Computed values

SiH₂I₂ on EtCp-covered Co/Si-terminated CoSi(100) (1.9 EtCp per nm²), 1.56 nm² surface supercell | rev-vdW-DF2 (remark: it may split as it lands) | minimum adsorbate–surface I–Co distance: 2.58 Å | minimum adsorbate–surface Si–Co distance: 2.18 Å | minimum adsorbate–surface H–Co distance: 1.54 Å | longest I–Si bond in the adsorbed species: 2.72 Å | longest Si–H bond in the adsorbed species: 1.82 Å